Compound & Symmetry & Method & Remark & Excess enthalpy over a mechanical mixture of Cmcm Ti$_4$SiN$_2$ and Cmcm Ti$_4$SiC$_2$ [meV/atom] \\
\hline
Ti8Si2C3N & Cm & GFN1-xTB (tight binding) & doubtful: it includes the strain energy of another functional's geometry & -9.026 \\
Ti$_8$Si$_2$CN$_3$ & Cm & vdW-DF3-opt2 & doubtful: it includes the strain energy of another functional's geometry & -6.568 \\